## elementary step SiHN(CH2CH(CH3)(O))(CH3)2* → SiH* + dmap* over Ni(111), dmap: 1-dimethylamino-2-propoxide
rev-vdW-DF2 results
N-Si bond length in the transition state (breaking bond): 3.21 Å
magnitude of the TS imaginary frequency with the slab atoms held fixed: 77 cm^-1
transition-state net Bader charge of the adsorbate: 0.06 e
zero-point energy correction to the forward activation energy: -0.06 eV